formula & space group & theory & largest altermagnetic band splitting [eV] & average altermagnetic (AM) splitting of opposite-spin bands [eV] & energy by which the lowest altermagnetic ordering is favored over its best non-AM competitor [meV per magnetic atom] \\
\hline
lead nickel oxide PbNiO3 & Pnma & r²SCAN+U & 0.21 & 0.021 & 13.2 \\
calcium chromium niobium oxide Ca2CrNbO6 & P2_1/c & r²SCAN+U & 0.05 & 0.012 & 0.8 \\
chromium vanadium chloride CrVCl4 & C2/c & r²SCAN+U & 0.16 & 0.028 & 8.9 \\
silver manganese fluoride AgMn2F5 & Imm2 & r²SCAN+U & 0.23 & 0.025 & 3.3 \\
magnesium nickel oxide MgNi2O4 & Imma & r²SCAN+U & 0.53 & 0.062 & 27.4 \\
Mo2CsI2Br5 & I4_1/amd & r²SCAN+U+rVV10 & 0.25 & 0.062 & 4.4 \\
Ni2O5S & I4_1/amd & r²SCAN+U & 0.54 & 0.116 & 0.8 \\
nickel manganese iron fluoride Ni2Mn2FeF10 & P4_2/mnm & r²SCAN+U & 0.22 & 0.055 & 4.6 \\